r2SCAN+rVV10 with HSE06 band edges run on ZnAs2O4 (space group P21/c), Zn vacancy, in the growth that favours it most finished: formation energy in the +2 charge state with the Fermi level at the valence band maximum = 3.17 eV, formation energy in the -1 charge state with the Fermi level at the valence band maximum = 4.88 eV, formation energy in the -2 charge state with the Fermi level at the valence band maximum = 7.00 eV
r2SCAN+rVV10 with HSE06 band edges run on ZnSiSb2 (space group I-42d), antisite antimony on the zinc sublattice, in the growth regime where the defect forms most readily (remark: further charges may be stable) finished: defect formation energy with E_F halfway between the VBM and CBM = 2.31 eV
r2SCAN+rVV10 run on Ca4Te3 (space group R-3m) finished: exfoliation energy normalised by in-plane area = 85.4 meV Å⁻², E_exf per atom = 205 meV/atom, single-layer electronic density of states at the Fermi energy = 0.57 per eV per atom, monolayer WF = 3.75 eV, monolayer thickness between outermost atomic centers = 11.27 Å
r2SCAN meta-GGA run on Mg2MnTi3S8(01-12) (space group R-3m), top layer Mg, then 2 S finished: work function φ = 4.1 eV